tetragonal NbW4 in I4/mmm, neutral W vacancy defect (next to 8 W), W-rich limit, 25-atom supercell by rev-vdW-DF2 (remark: doubtful: it includes the strain energy of another functional's geometry) => defect formation enthalpy ΔH_f 4.36 eV
defect chalcopyrite CdIn2Te4 in I-4, neutral In-on-Cd antisite, 35-atom cell, from the pure elements by DFT (PBEsol) (remark: doubtful) => defect formation enthalpy ΔH_f 0.66 eV
Hf2CSn MAX phase, neutral C vacancy defect, 32-atom supercell, elemental reference states by PW91 (remark: doubtful: it includes the strain energy of another functional's geometry) => defect formation enthalpy ΔH_f 3.36 eV
trigonal TaWS3Te in P3m1, neutral interstitial W, 24-atom supercell, elemental reference states by r2SCAN+rVV10 (remark: doubtful: it includes the strain energy of another functional's geometry) => defect formation enthalpy ΔH_f 1.08 eV
cubic TiGa3N4 in Pm-3m, neutral Ti vacancy defect, 32-atom supercell, elemental reference states by DFT (PBE) => defect formation enthalpy ΔH_f 2.19 eV
hexagonal close-packed Ir, neutral interstitial Ir, 36-atom supercell, elemental reference states by DFT (PBE) => defect formation enthalpy ΔH_f 9.33 eV
SrHfSe6, neutral Se vacancy defect (4-fold site) in a sheet, 32-atom supercell, elemental reference states by PET-MAD-S 1.6 (machine-learned potential) => defect formation enthalpy ΔH_f 0.69 eV
B1 CsF, neutral F vacancy defect, F-rich limit, 32-atom supercell by DFT (PBEsol) => defect formation enthalpy ΔH_f 5.99 eV
tetragonal OsAl2 in I4/mmm, neutral O interstitial defect, Os-rich chemical potentials, 27 atoms per supercell, biaxial ε_∥ = -1.6% in (001) by LAK (remark: doubtful: it includes the strain energy of another functional's geometry) => defect formation enthalpy ΔH_f -1.03 eV
cubic Mg2AgZn in Fm-3m, neutral antisite Mg on the Zn sublattice, 32-atom supercell, elemental reference states by DFT (r2SCAN) => defect formation enthalpy ΔH_f 0.20 eV
monoclinic Lu4AlNbO10 in Cc, neutral O vacancy defect (site 4 of 10), 32-atom supercell, elemental reference states by BLYP (remark: doubtful: it includes the strain energy of another functional's geometry) => defect formation enthalpy ΔH_f 6.21 eV
hexagonal ScGa3C3 in P6_3/mmc, neutral H interstitial defect, 56-atom supercell, elemental reference states by DFT (r2SCAN) (remark: doubtful) => defect formation enthalpy ΔH_f 0.89 eV